Calculated properties

aqueous cleavage of the Si-Si bond of Si(OH)3-SiH2BH3⁻ (a cluster model of boron-doped silicon) by HF, extra explicit waters: 3, etchant: 1 M, mechanism: associative
functional: B3LYP-D4/C-PCM
remark: this method missed its lab check
Gibbs free energy rise ΔG (25 °C, between the two barrier-defining points of ωB97M-V): 187.8 kJ/mol

8-formula-unit anatase TiO2 cell containing 1 Y_Ti and 1 Cl_O, minimum-energy configuration among those tried, stress σ = 0, SG Cm, ideal anatase axes a ≤ b
functional: PBEsol on r2SCAN+rVV10 geometries
remark: not checked against measurements; functionals give different space groups
avg. O Born effective charge (BEC, aa component): -2.83 e
site-averaged b-axis Born effective charge of oxygen: -2.99 e
mean cc component of the Born effective charge tensor of O: -2.81 e
avg. Cl Born effective charge (BEC, aa component): -2.05 e
site-averaged b-axis Born effective charge of chlorine: -0.51 e
mean cc component of the Born effective charge tensor of Cl: -0.72 e

GaInO4Zn (P2/m), W–vacancy defect pair (WIn–VGa), Ga and Zn ordered in rows, charge +1, spin 1/2, on the In site with 6 O at a mean 2.19 Å, about C1 symmetry, nucleus: W with 7 O at 1.79 to 2.41 Å, part of the defect, 4.52 Å from the atom with the most spin
functional: PBEsol on HSE06 geometries
remark: not fully relaxed
Voronoi atomic spin population ρ: 0.000 electrons

hydrogen interstitial defect in amorphous In-Ga-Zn oxide of metal composition In:Ga:Zn = 1:3:6, electron chemical potential at the CBM, ½H2 as the reservoir
functional: HISS
remark: a learned potential made the glass; not checked against measurements
inter-sample standard deviation of the defect formation energy at its most stable site, charge +1: 0.17 eV
standard deviation across samples of the formation energy at the most stable site in charge state -1 (hydride only for charge -1): 0.37 eV